DFT results

Q: What does DFT-HSE06 give for CaAl2Po4 (space group I422)?
A: The calculated E_g^dir is 1.548 eV.

Q: What does SCC-DFTB+LJ (tight binding) give for C31H19N3 (space group Cc) (at 3 GPa)?
A: The calculated E_g^dir is 2.705 eV.

Q: What does PBE0-1/3 give for ordered Ir2Te1.25S1.75 (space group P1)?
A: The calculated E_g^dir is 1.697 eV and the median optical transition energy is 4.609 eV.

Task: estimate the r²SCAN+D3(BJ) result for C38H40Cl6N6O2S2 (space group P-1) (at 0.5 GPa).
Answer: calculated E_g^dir 0.701 eV

Q: What does DFT-r2SCAN give for KYS2 (space group R-3m) (on the lattice of KLaS2)?
A: The calculated E_g^dir is 3.388 eV.

Q: What does DFT-HSE06 give for LiCu2InTiSe4 (space group P-42m)?
A: The calculated E_g^dir is 2.134 eV.

Task: estimate the DFT-PBEsol result for CaPbTe2 (space group P4/mmm).
Answer: calculated E_g^dir 0.961 eV

Q: What does GFN1-xTB (tight binding) give for Ag2CaCl4 (space group C2/m) (on the lattice of Ag2CaBr4)?
A: The calculated E_g^dir is 2.767 eV.